DFT results

According to PET-MAD-S 1.6 (machine-learned potential), CaMgF4 (P4/mmm, no. 123) has a CaF2–MgF2 mixing energy (Fm-3m endmembers as reference) of 44.55 meV atom⁻¹.
At the HSE06 level, a Nb substitutional on Ti in cubic SrTiO3 (Pm-3m, no. 221) (1 of 8 replaced) shows a calculated highest occupied to lowest unoccupied eigenvalue gap of 0.000 eV.
According to PBEsol, a (11-20)-oriented surface of ordered Ge0.25Si0.75 (P3m1, no. 156) (H-passivated thin film, t = 5.8 Å) has an ionisation energy of 5.13 eV.
At the MACE-MPA-0 (machine-learned potential) level, neutral antisite Mo on the Se sublattice in ordered MoS1.5Se0.5 (P-6m2, no. 187) (vs. pure elements, 36 atoms/cell) (remark: doubtful: it includes the strain energy of another functional's geometry) shows a formation energy E_f of 3.42 eV.
At the LDA level, a (101)-oriented surface of CuO (P42/mmc, no. 131) (10.3 Å slab) (remark: doubtful: it includes the strain energy of another functional's geometry) shows a specific surface energy of 0.97 J/m².
According to PBE, ordered Si0.5Ge0.5 (Iba2, no. 45) (remark: doubtful) has a D(E) averaged from about 0.4 eV below to about 0.4 eV above EF of 0.152 states/eV per atom.
According to PBEsol, a (11-20)-oriented surface of FeMo2 (P-3m1, no. 164) (4.3 Å slab) has a D(E) averaged from about 0.2 eV below to about 0.2 eV above EF of 1.298 states/eV per atom, a spin polarization near the Fermi level of -4.06 % and a highest spin moment of any atom of 2.214 μ_B.
According to PBEsol, a neutral interstitial Li atom in Sr2MgH6 (P-3m1, no. 164) (cell size N_atoms = 27) (remark: doubtful) has a total spin moment ms of the cell of 0.397 μ_B and a highest spin moment of any atom of 0.017 μ_B.
According to LDA, a C substitutional on N (site 5 of 8) in ordered In0.375Ga0.25Al0.375N (Pm, no. 6) (12.5% C doping) (remark: doubtful) has a total spin moment ms of the cell of 0.143 μ_B and a highest spin moment of any atom of 0.070 μ_B.
At the HSE06 level, a (11-20)-oriented surface of SrMgSeTe (R3m, no. 160) (4.3 Å slab) shows an ionisation energy of 5.28 eV.
According to r2SCAN, In2Ga3AlAs6 (Cm, no. 8) has a calculated largest spacing between adjacent energy levels near the Fermi level of 0.634 eV and a calculated highest occupied to lowest unoccupied eigenvalue gap of 0.634 eV.
According to HSE06@PBE, a (001)-oriented surface of monoclinic GaAlO3 (C2/m, no. 12) (16.5 Å slab) has an E_vac − E_CBM of 4.68 eV.
At the PBEsol+D3(BJ) level, a P substitutional on Se (site 2 of 3) in SnSSe (P3m1, no. 156) (1 of 12 replaced) (remark: doubtful) shows a total spin moment ms of the cell of 0.336 μ_B and a highest spin moment of any atom of 0.088 μ_B.
According to PBEsol, an Ag substitutional on Pt (next to 2 Au and 10 Pt) in Pt3Au (Cmmm, no. 65) (16.7% Ag doping) has a D(E) averaged from about 0.4 eV below to about 0.4 eV above EF of 0.845 states/eV per atom.
According to PBE+D3(BJ), an I substitutional on Se (site 2 of 2) in SnPt3S6Se2 (P3m1, no. 156) (1 of 6 replaced) has a cell length a of 3.658 Å, a lattice constant c of 20.29 Å, an average distance from the impurity site to the 3 nearest atoms of 2.684 Å and a volumetric strain based on volume per atom of 1.697 %.
According to SCAN, a thin (100)-oriented layer of MoPt (~11 Å slab cut parallel to the {0001} planes of the hexagonal parent structure) has a D(E) averaged from about 0.2 eV below to about 0.2 eV above EF of 0.799 states/eV per atom.
According to HSE06@PBE, vacancy-ordered double perovskite Rb2PtCl6 has a calculated band gap Eg of 3.31 eV.
According to SevenNet-l3i5 (machine-learned potential), a (001)-oriented surface of SOD-MgO (9.4 Å slab) has a specific surface energy of 2.13 J/m². As measured, MgO (Fm-3m) has a surface energy of 1.2 J/m² ((001) face, extrapolated to 0 K).
According to PBE, a (100)-oriented surface of TaSiAs (P4/nmm, no. 129) (5.2 Å slab) (remark: doubtful: it includes the strain energy of another functional's geometry) has a specific surface energy of 2.05 J/m².
At the PBEsol level, Pb3STe2 (I4/mmm, no. 139) shows a K0 of 48 GPa.
According to PBEsol, a Zn substitutional on Cu in NiAs-type SnCu (P63/mmc, no. 194) (1 of 16 replaced) has a cell length a of 4.133 Å, a lattice constant c of 5.002 Å, an average distance from the impurity site to the 8 nearest atoms of 2.698 Å and a volumetric strain based on volume per atom of 0.875 %.
At the PBE level, a (001)-oriented surface of rock-salt NbC (9.0 Å slab) shows a specific surface energy of 1.42 J/m². In the lab, NbC (Fm-3m) shows a mean surface energy of 2.35 J/m².
According to SevenNet-0 (machine-learned potential), a neutral Zr vacancy (site 1 of 2) in ordered ZrGe0.5Si0.5O4 (I-4, no. 82) (vs. pure elements, 24 atoms/cell) has a formation energy E_f of 15.99 eV.
At the PBEsol+D3(BJ) level, a 2D sheet of black As (N = 3 layers) shows a D(E) averaged from about 0.2 eV below to about 0.2 eV above EF of 0.069 states/eV per atom.